Calculated properties

- Mo5B6 [Cmmm], +3% biaxial strain in the (001) plane: LDA (VWN) theoretical Eg 0.00 eV
- MgCdCl4, 2D form, +1% in-plane uniaxial strain perpendicular to the shortest lattice vector: HSE06 hybrid DFT theoretical Eg 5.79 eV